Relaxed structures from a DFT study of atomic Cl adsorbed on Ir(111) precovered with 7.8 Cl per nm²

They can include metastable forms and reference structures, such as a clean host or a free molecule. Learned potentials proposed many of the starting structures, and made any amorphous part.

A slab (Cl9Ir96), relaxed in rev-vdW-DF2 with the first 64 atoms held:
105
Lattice="10.9144 0 0 -5.4572 9.4522 0 0 0 27.5" pbc="T T F"
Ir 1.364 0.788 6
Ir 4.093 0.788 6
Ir 6.822 0.788 6
Ir 9.55 0.788 6
Ir 0 3.151 6
Ir 2.729 3.151 6
Ir 5.457 3.151 6
Ir 8.186 3.151 6
Ir -1.364 5.514 6
Ir 1.364 5.514 6
Ir 4.093 5.514 6
Ir 6.822 5.514 6
Ir -2.729 7.877 6
Ir 0 7.877 6
Ir 2.729 7.877 6
Ir 5.457 7.877 6
Ir 0 0 8.228
Ir 2.729 0 8.228
Ir 5.457 0 8.228
Ir 8.186 0 8.228
Ir -1.364 2.363 8.228
Ir 1.364 2.363 8.228
Ir 4.093 2.363 8.228
Ir 6.822 2.363 8.228
Ir -2.729 4.726 8.228
Ir 0 4.726 8.228
Ir 2.729 4.726 8.228
Ir 5.457 4.726 8.228
Ir -4.093 7.089 8.228
Ir -1.364 7.089 8.228
Ir 1.364 7.089 8.228
Ir 4.093 7.089 8.228
Ir 0 1.575 10.456
Ir 2.729 1.575 10.456
Ir 5.457 1.575 10.456
Ir 8.186 1.575 10.456
Ir -1.364 3.938 10.456
Ir 1.364 3.938 10.456
Ir 4.093 3.938 10.456
Ir 6.822 3.938 10.456
Ir -2.729 6.301 10.456
Ir 0 6.301 10.456
Ir 2.729 6.301 10.456
Ir 5.457 6.301 10.456
Ir -4.093 8.665 10.456
Ir -1.364 8.665 10.456
Ir 1.364 8.665 10.456
Ir 4.093 8.665 10.456
Ir 1.364 0.788 12.684
Ir 4.093 0.788 12.684
Ir 6.822 0.788 12.684
Ir 9.55 0.788 12.684
Ir 0 3.151 12.684
Ir 2.729 3.151 12.684
Ir 5.457 3.151 12.684
Ir 8.186 3.151 12.684
Ir -1.364 5.514 12.684
Ir 1.364 5.514 12.684
Ir 4.093 5.514 12.684
Ir 6.822 5.514 12.684
Ir -2.729 7.877 12.684
Ir 0 7.877 12.684
Ir 2.729 7.877 12.684
Ir 5.457 7.877 12.684
Ir 10.909 0.002 14.928
Ir 1.375 2.357 14.876
Ir 4.104 2.368 14.876
Ir 6.82 2.367 14.88
Ir 9.546 2.358 14.873
Ir -2.718 4.743 14.936
Ir 0.005 4.745 14.889
Ir 2.732 4.739 14.933
Ir -1.368 7.091 14.931
Ir 1.377 7.092 14.937
Ir 6.815 7.078 14.929
Ir 0.01 9.436 14.855
Ir 2.739 9.444 14.948
Ir -2.72 9.451 14.927
Ir 5.46 4.733 14.964
Ir 4.1 7.09 14.967
Ir 5.467 1.546 17.012
Ir -1.351 3.944 17.031
Ir 1.37 3.946 17.03
Ir 0.027 1.542 17.064
Ir 2.75 1.551 17.095
Ir 8.174 1.576 17.08
Ir 4.104 3.892 17.09
Ir 6.829 3.907 17.092
Ir -4.079 8.675 17.064
Ir -1.372 8.674 17.077
Ir 1.365 8.668 17.074
Ir 4.113 8.69 17.145
Ir -2.726 6.303 17.157
Ir 0.007 6.289 17.151
Ir 2.737 6.28 17.166
Ir 5.47 6.273 17.172
Cl 0.014 3.1 18.97
Cl 0.031 9.387 19.036
Cl 3.422 2.733 19.144
Cl 7.503 2.797 19.145
Cl 2.723 6.147 19.449
Cl 4.204 9.122 19.424
Cl 5.473 6.064 19.453
Cl 0.01 6.255 19.452
Cl -2.717 6.383 19.452
